crystal  space group  system  theory  remark  result
wurtzite GaN  P6₃mc  In(Ga)-Ca(Ga) pair, charge 0, spin 1/2, about C1 symmetry, nucleus: Ga with 4 N at 1.92 to 1.95 Å, 1.95 Å from the atom with the most spin  r2SCAN on HSE06 geometries  -  ⁶⁹Ga quadrupolar coupling constant CQ 17.4 MHz; Voronoi atomic spin population ρ -0.008 electrons
a-In-Zn-O (cation ratio In:Zn = 5:1)  -  O atom (bonded to 3 In and 1 Zn at 2.06 to 2.25 Å), defect-free, quenched sample 5  r2SCAN  such values missed their lab check; a learned potential made the glass  ¹⁷O QCC (C_Q) -3.64 MHz; electric field gradient asymmetry parameter 0.55
amorphous InGaZnO₄ surface carrying 6.9 × 10¹⁴ OH/cm²  -  band of the symmetric C-H stretch of CH3 bonded to Al (2 modes per cell) at the reacting site after the step O-H* + AlMe3 → O-AlMe2* + CH4, 1.2 nm² cell  r2SCAN+rVV10  not checked against measurements; one small patch, and a learned potential made the glass; the product may have lower forms  IIR per cell (E ⊥ surface) 5.5 km/mol
reaction Ni(tmeda)Cl2* → Ni(tmeda)Cl* + Cl* on Al/Ni-terminated NiAl(110) precovered with 3.0 CH3CH(CH2)CH3 per nm²  -  1.64 nm² cell, tmeda: tetramethylethylenediamine  rev-vdW-DF2  this method missed its lab check on clean surfaces' barriers; the barrier may be far too high, as the path may not begin at the reactant's lowest pose  Ea from the adsorbed reactant 0.44 eV; difference in gas-referenced transition-state energy between the covered and clean surfaces (covered − clean) 0.58 eV